Calculations on an unsupported 8-cation-layer HfO2 (001) slab cleaved from the centrosymmetric orthorhombic Pbcn phase (Miller indices referred to a 4.9 × 5.7 × 5.2 Å cell, clean surface) with r2SCAN+rVV10 (remark: the same calculation in HSE06 missed its lab check; the k-mesh can miss a band edge) yield an ionization energy (IE) from the bulk VBM to the mean vacuum level of the two faces of 7.67 eV.

Calculations on Cu_Si in alpha-quartz silicon dioxide (charge 0, spin 3/2, about C2 symmetry, nucleus: Si with 4 O at 1.61 Å, 5.84 Å from the atom with the most spin, mean of 2 alike) with HSE (remark: the isotropic part lacks core polarization) yield a ²⁹Si isotropic hyperfine coupling constant of -0.48 MHz and an anisotropic ²⁹Si hyperfine constant b (A∥ = a + 2b) of -0.16 MHz.

With ωB97M-V/SMD//B3LYP-D4, we obtain for aqueous-phase scission of the silicon–nitrogen bond in Si(OH)3-NHSi(CH3)3 (a molecular model for SiCN) by the F⁻ ion (3 extra explicit H2O, [etchant] = 1 M, associative pathway) (remark: this method missed its lab check; in ωB97M-V/SMD it lies below a neighboring minimum, so is no barrier from that side) an activation free energy from the separated reactants to the first transition state (Si–F bond formation) at 25 °C of 40.3 kJ mol⁻¹.

With PBEsol ΔSCF on r2SCAN geometries, we obtain for the V_N-V_B complex in c-boron nitride (charge -2, atom: B with 3 N at 1.55 Å, 1.5 Å from the defect) (remark: such values missed their lab check, which had only other elements) a B 1s core-electron binding energy shift (ΔCEBE) relative to the pristine lattice of -1.56 eV.

With optB88-vdW//rev-vdW-DF2, we obtain for the reaction CH2NC* → CHNC* + H* on Co(0001) (remark: not checked against measurements) a reaction energy for separately adsorbed reactants and products of 0.11 eV.

Calculations on the V_Zn-V_O complex in IGZO (InGaZnO4) (space group P2/m) (ordered cations, at the O site with nearest neighbours 2 Ga + 2 Zn (d_avg = 1.99 Å), spin moment 1 μB in the +1 charge state and 0 μB in the 0 charge state) with HSE (remark: one charge is never the lowest (negative U)) yield an E(+1/0) - E_VBM of 0.57 eV and an E_CBM - E(+1/0) of 2.45 eV.

Calculations on the O_i-C_Al complex in alpha-aluminum oxide (charge +1, atom: O with 1 C at 1.41 Å and 1 O at 1.47 Å, part of the defect) with r²SCAN yield a net Bader charge on O in the ground state of -0.55 e and a change in O Bader charge relative to the perfect crystal of 1.12 e.

Calculations on a vacancy of Zr in monoclinic ZrO2 (space group P21/c) (net spin 1 μB at charge -3 and 0 μB at charge -4) with HSE (remark: one charge is never the lowest (negative U); such values missed their lab check) yield a structural relaxation energy of the q = -3 state from the atomic positions of the q = -4 state of 1.29 eV, a mean number of phonons emitted (Huang–Rhys factor) on relaxing in charge state -3 from the charge -4 geometry of 32, an effective vibrational energy ħΩ of the charge -3 state along the -3/-4 configuration coordinate of 36 meV, a structural relaxation energy of the q = -4 state from the atomic positions of the q = -3 state of 1.69 eV, a mean number of phonons emitted (Huang–Rhys factor) on relaxing in charge state -4 from the charge -3 geometry of 41 and an effective vibrational energy ħΩ of the charge -4 state along the -3/-4 configuration coordinate of 37 meV.

With ωB97X-D3(BJ), we obtain for gaseous CoH(CO)⁺ (quartet, cation of: carbonylhydridocobalt) (remark: a ground state's spin is unsure) a harm. freq. (mode 1/6, ascending) of 223 cm^-1, a harm. freq. (mode 2/6, ascending) of 269 cm^-1, a harm. freq. (mode 3/6, ascending) of 273 cm^-1, a harm. freq. (mode 4/6, ascending) of 383 cm^-1, a harm. freq. (mode 5/6, ascending) of 1950 cm^-1 and a harm. freq. (mode 6/6, ascending) of 2360 cm^-1.

Calculations on the gas-phase reaction Co(iPr-dad)2 → Co(CH3CH(CH3)NCHCHNCHCH3)(iPr-dad) + CH3 (iPr-dad: 1,4-diisopropyl-1,4-diazabutadiene) with a collision-limit estimate on ωB97M-V//PBE0-D3(BJ) with Lindemann falloff (remark: not checked against measurements; spin-contaminated) yield an upper bound on the rate constant as log10(k/s⁻¹), 300 °C, 100 Pa N2 of -0.4.

Calculations on the reaction Ta(NH2)F2* + H* → Ta(NH2)F* + HF* on N-terminated ε-TaN(10-11) with r2SCAN+rVV10//rev-vdW-DF2 (remark: the same calculation in rev-vdW-DF2 missed its lab check; freeing the products takes more than this barrier; a reactant or product has no intact minimum) yield an ETS − EIS, with the reactants adsorbed separately as the initial state of 2.95 eV.

Calculations on monoclinic (P21/c) ZrO2 with Zn on 3.12% of the cation sites and compensating vacancies on 1.56% of the O sites (stress-free, one quasi-random Zr31ZnO63 cell) with HSE (remark: not checked against measurements) yield a minimum pseudocubic lattice parameter of 5.153 Å, a pseudocubic lattice parameter bpc, with apc ≤ bpc ≤ cpc of 5.191 Å and a length of the longest pseudocubic cell edge of 5.322 Å.

With HSE, we obtain for the F_O defect in a-In-Ga-Zn-O with a cation ratio of In:Ga:Zn = 5:1:6 (O site with nearest neighbors before doping at 1.94, 1.97, 2.03 Å (Zn) and 2.10 Å (In), EC − EF = 0, energies referred to ½F2 and ½O2) (remark: a learned potential made the glass; not checked against measurements; one site in one model) a formation energy of the defect in the +1 charge state of -1.54 eV.

With RPBE//rev-vdW-DF2, we obtain for the reaction Al(CH3CH(CH2)CH3)3* → Al(CH3CH(CH2)CH3)2* + CH3CH(CH2)CH3* on Al/Ni-terminated NiAl(110) precovered with 12.2 Al per nm² (1.64 nm² surface supercell) an ETS relative to the gas-phase reactant of 0.50 eV and a transition-state destabilisation relative to the clean surface, both energies referenced to the gas (positive = less stable) of -0.36 eV.

Calculations on the reaction Zr(N(CH3)2)* → Zr* + N(CH3)2* on Si-terminated ZrSi2(021) (axes c < a < b) with RPBE//rev-vdW-DF2 (remark: this method puts whole depositions too far uphill) yield a reaction energy for separately adsorbed reactants and products of 0.55 eV.

With detailed balance with unit sticking on optB88-vdW//rev-vdW-DF2, we obtain for SiH2F2 on the Si/Ti-terminated C54 TiSi2(131) surface (a < b < c setting) (remark: the same calculation in rev-vdW-DF2 missed its lab check on binding energies; some starts fell apart, so it may be short-lived) a log10(k_des/s⁻¹) at 200 °C of 4.6, a log10(k_des/s⁻¹) at 300 °C of 6.7 and a log10(k_des/s⁻¹) at 400 °C of 8.1.